First-principles data

Within hybrid DFT (HSE06), a neutral As vacancy (next to 4 In) in In2Al3PAs4 (R3m) (40-atom cell, from the pure elements) (remark: doubtful: it includes the strain energy of another functional's geometry) is found to have a formation energy E$_f$ of 2.59 eV.